Simulation summary

1. Mn3N2 (R-3c), (0001)-oriented surface, 9.1 Å film: PBEsol+SOC DOS near E_F (about ±0.2 eV) 0.707 states/eV per atom, maximum spin magnetic moment on a single atom 2.583 μB, maximum absolute local orbital moment 0.004 μB
2. KRh2P2 (I4/mmm), (101)-oriented surface, 3.7 Å film: DFT-LDA DOS near E_F (about ±0.2 eV) 0.920 states/eV per atom
3. MgZnGa (P-6m2): PBEsol+D3(BJ) DOS near E_F (about ±0.2 eV) 0.320 states/eV per atom, Fermi-surface average of v_F 11.48 10⁵ m/s
4. Si2C (P2/m), (110)-oriented surface, 7.7 Å film: r2SCAN meta-GGA DOS near E_F (about ±0.2 eV) 0.188 states/eV per atom
5. Ru3PtGeSi3 (P4mm), (110) surface, 10.6 Å film: r2SCAN+SOC (remark: doubtful) DOS near E_F (about ±0.2 eV) 0.307 states/eV per atom
6. Sc2N (R-3m), (11-20)-oriented surface, 6.4 Å film: DFT (PBEsol) DOS near E_F (about ±0.2 eV) 1.043 states/eV per atom
7. Mn2Fe3Pd (C2/m), (010)-oriented surface, 3.5 Å film: DFT (PBEsol) DOS near E_F (about ±0.2 eV) 1.202 states/eV per atom, spin polarization around the Fermi energy -56.51 %, maximum spin magnetic moment on a single atom 3.684 μB
8. Mg2Rh6C (Fm-3m): DFT (PBEsol) DOS near E_F (about ±0.2 eV) 0.698 states/eV per atom, modulus of rigidity (Hill average) 101.0 GPa, E_Hill 262.0 GPa, second-order elastic constant C11 319.9 GPa, second-order elastic constant C12 164.2 GPa, second-order elastic constant C44 120.2 GPa